DFT results

According to r²SCAN+rVV10, polar o-ZrO2 with 6.25% of the cations replaced by Ce (single-domain (001) epitaxial film at -1% in-plane biaxial strain, single Zr30Ce2O64 SQS, 1 ∥ long axis, 3 ∥ polarization defined relative to the fluorite phase) has a clamped-ion piezoelectric constant e33 of 0.68 C/m², an internal-strain part of the piezoelectric constant e33 of -2.13 C/m² and a clamped-ion elastic constant C33 of 425 GPa.

According to r²SCAN+rVV10, lutetium-doped wurtzite GaN (33.3% of cation sites) ((0001) growth plane, +3% biaxial strain, one quasi-random Ga32Lu16N48 simulation cell, free of domain walls) has a clamped-ion piezoelectric constant e33 of -0.61 C/m², an internal-strain part of the piezoelectric constant e33 of 3.13 C/m² and a clamped-ion elastic constant C33 of 330 GPa.

According to r²SCAN+rVV10, indium-doped wurtzite AlN (16.7% of cation sites) ((0001) growth plane, +1% biaxial strain, one quasi-random Al40In8N48 simulation cell, free of domain walls) has a clamped-ion piezoelectric constant e33 of -0.47 C/m², an internal-strain part of the piezoelectric constant e33 of 2.02 C/m² and a clamped-ion elastic constant C33 of 431 GPa.

At the r²SCAN+rVV10 level, wz-AlN:Ga,La with 16.7% Ga and 16.7% La as percentages of all cation sites (zero stress, one Al32Ga8La8N48 special quasirandom structure (SQS), single-domain) shows a clamped-ion piezoelectric constant e33 of -0.67 C/m², an internal-strain part of the piezoelectric constant e33 of 1.84 C/m² and a clamped-ion elastic constant C33 of 396 GPa.